NbLuS₆, atomically thin sheet, in-plane uniaxial ε = -1.5%, ⊥ shortest lattice translation by PET-MAD-S 1.6 (machine-learned potential) => E_strain 1.810 meV atom⁻¹, 2D uniaxial stress σ (positive in tension) -1.694 N/m
NbVSi₄ (space group C2/m) by SevenNet-0 (machine-learned potential) => shear modulus (VRH average) 61.19 GPa, E_Hill 164.5 GPa, ν (Hill average) 0.344, speed of sound (longitudinal, polycrystalline) 7.108 km s⁻¹, vt (polycrystal) 3.465 km s⁻¹, Debye temperature from elastic wave velocities 481.9 K
Sr2HfTiO6 (space group P4/mmm), at 10 GPa by DFT-PBE => mean atomic volume 12.6 Å³/atom
Pb5CdTe6 (space group C2/m), +3% uniaxial strain along [010] by DFT-PBE => lattice constant a 23.51 Å, lattice parameter b 4.734 Å, lattice parameter c 7.897 Å, density 7.647 g/cc, nearest-neighbor distance averaged over all atoms 3.187 Å, smallest first-neighbour distance of cadmium 3.079 Å